Computed values

compound & symmetry & case & method & half the trace of the surface stress tensor (tensile positive) [N/m] \\
\hline
(010)-oriented BaBiPd$_2$Sn surface & P2$_1$/m & outermost layer BaBiPd2Sn, subsurface BaBiPd2Sn & r²SCAN+rVV10 & 1.6 \\
(10$\bar{1}$0)-oriented MnS$_8$Ta$_4$ surface & P6$_3$/mmc & outermost layer Ta, subsurface 2 S & r2SCAN & 0.9 \\
(111)-oriented GaS$_3$Sb surface & Pnma & outermost layer S (out of GaS), subsurface GaS, SbS, Ga (out of GaS) and S & r²SCAN+rVV10 & 0.1 \\
(100)-oriented Br$_4$K$_2$Pd surface & P4/mmm & outermost layer a half layer of K, subsurface 2 Br & r²SCAN+rVV10 & -0.1 \\
(101)-oriented Bi-IV surface & - & outermost layer Bi, subsurface Bi and Bi & r²SCAN+rVV10 & 0.5 \\
(100)-oriented AgLi$_2$Sn surface & F$\bar{4}$3m & outermost layer a half layer of LiAg, subsurface LiSn & r2SCAN & 0.7 \\
(110)-oriented BS$_3$Sc$_4$ surface & Cmmm & outermost layer a half layer of S, subsurface 2 Sc & r2SCAN & -0.2 \\
(100)-oriented AgLi$_2$Pb surface & F$\bar{4}$3m & outermost layer a half layer of LiAg, subsurface LiPb & r2SCAN & 0.6 \\
(110)-oriented CrIr$_3$ surface & Pm$\bar{3}$m & outermost layer a half layer of CrIr, subsurface 2 Ir & r2SCAN & 2.1 \\
(111)-oriented Ca$_{13}$Rh$_2$ surface & P$\bar{1}$ & outermost layer Ca, subsurface Ca, Ca, Ca, Ca, Ca and Rh & r2SCAN & 0.1 \\
(100)-oriented Ba$_2$Ga$_2$O$_7$Si surface & P2$_1$ & outermost layer a half layer of Ba, subsurface O & r2SCAN & -0.4 \\
(010)-oriented InNZr$_3$ surface & Cmcm & outermost layer a half layer of In, subsurface 2 Zr & r2SCAN & 2.5 \\
(112)-oriented B$_4$Fe$_2$Mo surface & Immm & outermost layer B, subsurface FeB & r2SCAN & 2.9 \\
TmBe13 & Fm-3c & (110) surface, ending in Be over 2 Be & r2SCAN & 0.6 \\
RbMnCl3·2H2O & P-1 & (021) surface, ending in ClH over RbMnClH2O2 & r²SCAN+U & 0.4 \\
(010)-oriented AlSiY surface & Cmcm & outermost layer a half layer of Al, subsurface Si & r2SCAN & 0.3 \\
(101)-oriented CrFe$_6$Ge surface & P4/mmm & outermost layer a half layer of CrGe, subsurface 2 Fe & r2SCAN & 1.8 \\
(011)-oriented CGaZr$_3$ surface & Cmcm & outermost layer Zr, subsurface Zr and Zr & r2SCAN & 1.9 \\
(150)-oriented AsInSe$_3$ surface & Cmc2$_1$ & outermost layer Se, subsurface AsSe & r²SCAN+rVV10 & 0.3 \\
wurtz-stannite AgCd2GaSe4 & Pmn21 & (110) surface, ending in Ag over Se & r²SCAN+rVV10 & -0.1 \\
(20$\bar{1}$)-oriented In$_3$La$_3$Ni$_2$ surface & C2/m & outermost layer a half layer of La, subsurface In & r2SCAN & 1.2 \\
CaGaSn & P63/mmc & (10-14) surface, ending in Ga over Sn & r2SCAN & 1.1 \\
(100)-oriented In$_7$Pt$_3$ surface & Im$\bar{3}$m & outermost layer a half layer of In, subsurface PtIn$_4$ & r2SCAN & 0.5 \\
AgTaF6 & P42/mcm & (001) surface, ending in half a plane of Ag over 2 F & r2SCAN & -0.2 \\